First-principles data

| Formula | Symmetry | System | Functional | Remark | Result |
|---|---|---|---|---|---|
| CuScAsCl | - | sheet | PBE | doubtful | work function 3.69 eV |
| HfSiTe | - | two-dimensional crystal | WC | without LO-TO splitting | highest phonon wavenumber at q = 0 (without LO–TO splitting) 321 cm^-1 |
| Y4MgZnS8 (yttrium magnesium zinc sulfide) | #216 | ε = +1.5% along [111], all other strain components zero | mBJ | - | calculated Eg 2.27 eV |
| Cd3PAs | Cmme | - | PBE | doubtful: it includes the strain energy of another functional's geometry | heat of formation 0.10 eV per atom |
| CdMnTe2 (cadmium manganese telluride) | #8 | biaxial ε∥ = +1.5%, (001) plane | CHGNet 0.3.0 (machine-learned potential) | - | volume 34.4 Å³/atom |
| TiVO3 (titanium vanadium oxide) | #161 | at a pressure of 5 GPa | revPBE | - | highest spin moment of any atom 1.388 μ_B |
| BaSr2Pb3O9 (barium strontium lead oxide) | #164 | - | PBE | - | density 7.434 g/cm3; average nearest-neighbor distance 2.297 angstrom; unit cell dimension a 6.093 angstrom; unit-cell parameter c 7.491 angstrom; average Pb-site bond length (6 nearest neighbors) 2.159 angstrom |
| Mg6S2Se3Te | P3m1 | - | MACE-MPA-0 (machine-learned potential) | - | heat of formation -1.23 eV per atom |